Calculated properties

transition state in the aqueous cleavage of the Ti-N bond of Ti(OH)3-NHTi(OH)3 (a cluster model of the oxidised surface of a nitride of Ti) by acid hydrolysis with H3O⁺, 3 further explicit waters, etchant at 1 mol/L, hydrolysis; at this point: Ti-N breaks | ωB97M-V/SMD//B3LYP-D4 | Wiberg bond index (WBI) for the Ti-N bond to the departing group: 0.04 | intrinsic atomic orbital partial charge on the central titanium atom: 1.41 e | IAO atomic charge on the departing N atom: -0.88 e
the intermediate in the aqueous cleavage of the Ti-N bond of Ti(OH)3-NHTi(OH)3 (a cluster model of the oxidised surface of a nitride of Ti) by HF, 3 further explicit waters, etchant at 1 mol/L, a path on which the metal first binds the new group; at this point: with the bond whole and a new group other than water on the metal | ωB97M-V/SMD//B3LYP-D4 | Wiberg bond index (WBI) for the Ti-N bond to the departing group: 0.40 | intrinsic atomic orbital partial charge on the central titanium atom: 1.42 e | IAO atomic charge on the departing N atom: -0.94 e | Wiberg index of the Ti–F bond just formed: 0.63
intermediate in the aqueous cleavage of the Ti-N bond of Ti(NH2)3-NHTi(NH2)3 (a cluster model of a nitrogen-rich nitride of Ti) by H3PO4, 3 further explicit waters, etchant at 1 mol/L, a path on which the metal first binds the new group; at this point: with the bond whole and a new group other than water on the metal | ωB97M-V/SMD//B3LYP-D4 | Wiberg bond index (WBI) for the Ti-N bond to the departing group: 0.52 | intrinsic atomic orbital partial charge on the central titanium atom: 1.35 e | IAO atomic charge on the departing N atom: -0.94 e
the third intermediate in the aqueous cleavage of the Ti-N bond of Ti(OOH)(OH)2-NHTi(OH)3 (a cluster model of titanium nitride in peroxide) by HO2⁻ (keeping its O-O bond), 3 further explicit waters, etchant at 1 mol/L, a path on which the metal first binds the new group; at this point: with the bond whole and a new group other than water on the metal | ωB97M-V/SMD//B3LYP-D4 | Wiberg bond index (WBI) for the Ti-N bond to the departing group: 0.43 | intrinsic atomic orbital partial charge on the central titanium atom: 1.42 e | IAO atomic charge on the departing N atom: -0.95 e
first transition state in the aqueous cleavage of the Ti-N bond of Ti(OH)3-NHTi(OH)3 (a cluster model of the oxidised surface of a nitride of Ti) by HF with H3O⁺, 3 further explicit waters, etchant at 1 mol/L, its parts already together, a path on which the metal first binds the new group; at this point: Ti-F forms | ωB97M-V/SMD//B3LYP-D4 | Wiberg bond index (WBI) for the Ti-N bond to the departing group: 0.58 | intrinsic atomic orbital partial charge on the central titanium atom: 1.53 e | IAO atomic charge on the departing N atom: -0.91 e | forming-bond Ti–F Wiberg index: 0.06
first transition state in the aqueous cleavage of the Ti-N bond of Ti(OOH)(OH)2-NHTi(OH)3 (a cluster model of titanium nitride in peroxide) by H3PO4, 3 further explicit waters, etchant at 1 mol/L, a path on which the metal first binds the new group; at this point: Ti-O forms | ωB97M-V/SMD//B3LYP-D4 | Wiberg bond index (WBI) for the Ti-N bond to the departing group: 0.45 | intrinsic atomic orbital partial charge on the central titanium atom: 1.37 e | IAO atomic charge on the departing N atom: -0.94 e | forming-bond Ti–O Wiberg index: 0.05
first intermediate in the aqueous cleavage of the Ti-N bond of Ti(OH)3-NHTi(OH)3 (a cluster model of the oxidised surface of a nitride of Ti) by two HF, 3 further explicit waters, etchant at 1 mol/L, its parts already together, a path on which the metal first binds the new group; at this point: with the bond whole and a new group other than water on the metal | ωB97M-V/SMD//B3LYP-D4 | Wiberg bond index (WBI) for the Ti-N bond to the departing group: 0.48 | intrinsic atomic orbital partial charge on the central titanium atom: 1.45 e | IAO atomic charge on the departing N atom: -0.93 e | Wiberg index of the Ti–F bond just formed: 0.59
first intermediate in the aqueous cleavage of the Ti-N bond of Ti(OH)3-NH2 (a cluster model of the oxidised surface of a nitride of Ti) by HF2⁻, 3 further explicit waters, etchant at 1 mol/L, a path on which the metal first binds the new group; at this point: with the bond whole and a new group other than water on the metal | ωB97M-V/SMD//B3LYP-D4 | Wiberg bond index (WBI) for the Ti-N bond to the departing group: 0.38 | intrinsic atomic orbital partial charge on the central titanium atom: 1.43 e | IAO atomic charge on the departing N atom: -0.80 e | Wiberg index of the Ti–F bond just formed: 0.56
first intermediate in the aqueous cleavage of the Ti-N bond of Ti(OH)3-NHTi(OH)3 (a cluster model of the oxidised surface of a nitride of Ti) by H2O2 (keeping its O-O bond), 3 further explicit waters, etchant at 1 mol/L, a path on which the metal first binds the new group; at this point: with the bond whole and a new group other than water on the metal | ωB97M-V/SMD//B3LYP-D4 | Wiberg bond index (WBI) for the Ti-N bond to the departing group: 0.45 | intrinsic atomic orbital partial charge on the central titanium atom: 1.46 e | IAO atomic charge on the departing N atom: -0.96 e
second transition state in the aqueous cleavage of the Ti-N bond of Ti(OOH)(OH)2-NHTi(OH)3 (a cluster model of titanium nitride in peroxide) by HO2⁻ (keeping its O-O bond), 3 further explicit waters, etchant at 1 mol/L, a path on which the metal first binds the new group; at this point: 2 H transfers | ωB97M-V/SMD//B3LYP-D4 | Wiberg bond index (WBI) for the Ti-N bond to the departing group: 0.47 | intrinsic atomic orbital partial charge on the central titanium atom: 1.38 e | IAO atomic charge on the departing N atom: -0.95 e
intermediate in the aqueous cleavage of the Ti-N bond of Ti(OH)3-NHTi(OH)3 (a cluster model of the oxidised surface of a nitride of Ti) by acetic acid, 3 further explicit waters, etchant at 1 mol/L, a path on which the metal first binds the new group; at this point: with the bond whole and a new group other than water on the metal | ωB97M-V/SMD//B3LYP-D4 | Wiberg bond index (WBI) for the Ti-N bond to the departing group: 0.44 | intrinsic atomic orbital partial charge on the central titanium atom: 1.39 e | IAO atomic charge on the departing N atom: -0.93 e
first transition state in the aqueous cleavage of the Ti-N bond of Ti(OOH)(OH)2-NHTi(OH)3 (a cluster model of titanium nitride in peroxide) by HF with H3O⁺, 3 further explicit waters, etchant at 1 mol/L, its parts already together, a path on which the metal first binds the new group; at this point: Ti-F forms and H transfer | ωB97M-V/SMD//B3LYP-D4 | Wiberg bond index (WBI) for the Ti-N bond to the departing group: 0.50 | intrinsic atomic orbital partial charge on the central titanium atom: 1.48 e | IAO atomic charge on the departing N atom: -0.93 e | forming-bond Ti–F Wiberg index: 0.11
intermediate in the aqueous cleavage of the Ti-N bond of Ti(OH)3-NHTi(OH)3 (a cluster model of the oxidised surface of a nitride of Ti) by HBr, 3 further explicit waters, etchant at 1 mol/L, its parts already together, a path on which the metal first binds the new group; at this point: with the bond whole and a new group other than water on the metal | ωB97M-V/SMD//B3LYP-D4 | Wiberg bond index (WBI) for the Ti-N bond to the departing group: 0.44 | intrinsic atomic orbital partial charge on the central titanium atom: 1.30 e | IAO atomic charge on the departing N atom: -0.93 e | Wiberg index of the Ti–Br bond just formed: 0.59
second transition state in the aqueous cleavage of the Ti-N bond of Ti(OH)3-NHTi(OH)3 (a cluster model of the oxidised surface of a nitride of Ti) by NH2OH (by its O), 3 further explicit waters, etchant at 1 mol/L, a path on which the metal first binds the new group; at this point: H transfer | ωB97M-V/SMD//B3LYP-D4 | Wiberg bond index (WBI) for the Ti-N bond to the departing group: 0.43 | intrinsic atomic orbital partial charge on the central titanium atom: 1.38 e | IAO atomic charge on the departing N atom: -0.95 e
the third transition state in the aqueous cleavage of the Ti-N bond of Ti(OH)3-NHTi(OH)3 (a cluster model of the oxidised surface of a nitride of Ti) by HO2⁻ (keeping its O-O bond), 3 further explicit waters, etchant at 1 mol/L, a path on which the metal first binds the new group; at this point: Ti-N breaks | ωB97M-V/SMD//B3LYP-D4 | Wiberg bond index (WBI) for the Ti-N bond to the departing group: 0.07 | intrinsic atomic orbital partial charge on the central titanium atom: 1.46 e | IAO atomic charge on the departing N atom: -0.97 e
the intermediate in the aqueous cleavage of the Ti-N bond of Ti(OH)3-NHTi(OH)3 (a cluster model of the oxidised surface of a nitride of Ti) by HF with H3O⁺, 3 further explicit waters, etchant at 1 mol/L, its parts already together, a path on which the metal first binds the new group; at this point: with the bond whole and a new group other than water on the metal | ωB97M-V/SMD//B3LYP-D4 | Wiberg bond index (WBI) for the Ti-N bond to the departing group: 0.62 | intrinsic atomic orbital partial charge on the central titanium atom: 1.58 e | IAO atomic charge on the departing N atom: -0.93 e | Wiberg index of the Ti–F bond just formed: 0.72